Calculated properties

| Compound | Symmetry | System | Functional | Remark | Result |
|---|---|---|---|---|---|
| FeNiB2 | P21/m | (010) surface, 7.5 Å film | DFT-PBEsol | doubtful | mean distance to the nearest neighbour 1.916 Å; distance between the film's outermost nuclei 5.936 Å; shortest distance between two atoms 1.757 Å |
| PbZnSe$_{2}$ | R3m | 2D form, 4 layers | PBE+D3(BJ) | - | mean distance to the nearest neighbour 2.592 Å; height between the outermost atoms 28.68 Å; mean spacing of the layers 7.904 Å |
| hexagonal Ni$_{3}$Sn | - | (0001) surface plane, 10.6 Å film | DFT-PBE | - | mean distance to the nearest neighbour 2.553 Å; distance between the film's outermost nuclei 8.859 Å; shortest distance between two atoms 2.516 Å |
| SrFCl | P6$_{3}$/mmc | (11$\bar{2}$0) surface plane, 4.1 Å film | DFT-PBEsol | - | mean distance to the nearest neighbour 2.505 Å; distance between the film's outermost nuclei 2.533 Å; shortest distance between two atoms 2.272 Å |
| C54 titanium disilicide | Fddd | (001) surface plane, 8.5 Å film | DFT-PBEsol | - | mean distance to the nearest neighbour 2.498 Å; distance between the film's outermost nuclei 6.383 Å; shortest distance between two atoms 2.473 Å |
| AgInSn | Amm2 | (010) surface plane, 8.7 Å film | DFT-PBEsol | - | mean distance to the nearest neighbour 2.905 Å; distance between the film's outermost nuclei 6.753 Å; shortest distance between two atoms 2.828 Å |
| PtCoOSe | R3m | (11$\bar{2}$0) surface plane, 7.9 Å film | DFT-PBE | - | mean distance to the nearest neighbour 2.032 Å; distance between the film's outermost nuclei 6.822 Å; shortest distance between two atoms 1.854 Å |
| TaCo$_{2}$Al | P4/mmm | (110) surface plane, 5.9 Å film | DFT-PBEsol | - | mean distance to the nearest neighbour 2.489 Å; distance between the film's outermost nuclei 4.347 Å; shortest distance between two atoms 2.437 Å |
| fluorite-type nickel disilicide | - | (111) surface plane, 15.6 Å film | DFT-PBEsol | - | mean distance to the nearest neighbour 2.316 Å; distance between the film's outermost nuclei 13.78 Å; shortest distance between two atoms 2.293 Å |
| GaAlN$_{2}$ | Pmn2$_{1}$ | (100) surface plane, 6.3 Å film | DFT-PBEsol | - | mean distance to the nearest neighbour 1.840 Å; distance between the film's outermost nuclei 4.806 Å; shortest distance between two atoms 1.790 Å |
| CaPtGa | Pnma | (010) surface plane, 6.6 Å film | DFT (r2SCAN) | - | mean distance to the nearest neighbour 2.652 Å; distance between the film's outermost nuclei 4.354 Å; shortest distance between two atoms 2.519 Å |
| Sc3In2N5 | Immm | (010) surface, 9.1 Å film | DFT-PBEsol | - | mean distance to the nearest neighbour 2.227 Å; distance between the film's outermost nuclei 6.879 Å; shortest distance between two atoms 2.166 Å |
| MgSnCTe | R3m | (11$\bar{2}$0) surface plane, 3.9 Å film | DFT-PBE | - | mean distance to the nearest neighbour 2.249 Å; distance between the film's outermost nuclei 3.036 Å; shortest distance between two atoms 2.043 Å |
| aluminum antimonide | - | (110) surface plane, 6.6 Å film | DFT (r2SCAN) | - | mean distance to the nearest neighbour 2.666 Å; distance between the film's outermost nuclei 4.870 Å; shortest distance between two atoms 2.653 Å |
| KHg$_{2}$ | Imma | (110) surface plane, 6.7 Å film | DFT-PBE | - | mean distance to the nearest neighbour 3.313 Å; distance between the film's outermost nuclei 6.099 Å; shortest distance between two atoms 3.144 Å |
| Ca$_{2}$As | I4/mmm | (100) surface plane, 4.6 Å film | DFT-PBE | - | mean distance to the nearest neighbour 2.947 Å; distance between the film's outermost nuclei 4.147 Å; shortest distance between two atoms 2.899 Å |